DFT results

| compound | space group | system | method | remark | result |
|---|---|---|---|---|---|
| monoclinic HfO2 | P21/c | nitrogen interstitial (N_i), charge +2, spin 1/2, about C1 symmetry, nucleus: O with 1 N at 1.35 Å and 3 Hf at 2.21 to 2.43 Å, 1.35 Å from the atom with the most spin | r2SCAN on HSE06 geometries | in a test radical the isotropic part was over 25% off the all-electron value | isotropic ¹⁷O hyperfine constant A_iso -25.6 MHz; A_dip(¹⁷O) (A∥ = A_iso + 2A_dip) -26.0 MHz |
| α-quartz SiO2 | P3221 | N on O's site, charge 0, spin 1/2, about C1 symmetry, nucleus: O with 2 Si at 1.61 Å, 2.69 Å from the atom with the most spin, the higher in isotropic coupling's size of 2 such | HSE | - | isotropic ¹⁷O hyperfine constant A_iso -3.27 MHz; A_dip(¹⁷O) (A∥ = A_iso + 2A_dip) -6.21 MHz; ¹⁷O quadrupole coupling constant -5.29 MHz; quadrupole asymmetry parameter 0.33; spin density integrated over the atom's Voronoi cell 0.032 electrons; integrated s spin density inside the atomic PAW sphere 0.001 electrons |
| alpha-Al2O3 | R-3c | nitrogen interstitial (N_i), charge 0, spin 1/2, about C1 symmetry, nucleus: O with 4 Al at 1.81 to 2.04 Å, 3.3 Å from the atom with the most spin | HSE | - | isotropic ¹⁷O hyperfine constant A_iso -12.9 MHz; A_dip(¹⁷O) (A∥ = A_iso + 2A_dip) -4.94 MHz; ¹⁷O quadrupole coupling constant 3.41 MHz; quadrupole asymmetry parameter 0.08; spin density integrated over the atom's Voronoi cell 0.026 electrons; integrated s spin density inside the atomic PAW sphere 0.002 electrons |